compound  space group  system  functional  remark  result
trigonal CdAl₂  #164  -  DFT-PBEsol  -  electronic density of states near the Fermi level (within about 0.2 eV) 0.343 states/eV per atom; mean magnitude of the group velocity on the Fermi surface 12.21 10⁵ m/s; GH 15.38 GPa; E_VRH 43.09 GPa; elastic stiffness constant C11 107.5 GPa; elastic stiffness constant C12 62.20 GPa
rhombohedral ordered IrSi₀.₂₅Ge₀.₇₅  #146  -  DFT-PBEsol  doubtful  electronic density of states near the Fermi level (within about 0.2 eV) 0.121 states/eV per atom
WMoGeSi3  Amm2  -2.25% uniaxial strain along [010]  DFT (LDA)  doubtful  electronic density of states near the Fermi level (within about 0.2 eV) 0.125 states/eV per atom
hexagonal MgSc₇  #187  (0001)-plane biaxial strain: +2.4%  LAK  -  electronic density of states near the Fermi level (within about 0.2 eV) 1.726 states/eV per atom